PbAgSeF (P4/nmm, #129), (101) surface plane, 11.2 Å film by DFT (PBEsol) -> electron affinity 4.13 eV
TiSnSe4 (P2/c), sheet, 2 layers by rVV10 -> electron affinity 5.70 eV
WSSe (Pm, #6), sheet, 4 layers by rVV10 (remark: doubtful) -> electron affinity 4.18 eV
TlKO2 (R-3m, #166), (11-20) surface plane, 3.4 Å film by r2SCAN meta-GGA -> electron affinity 2.72 eV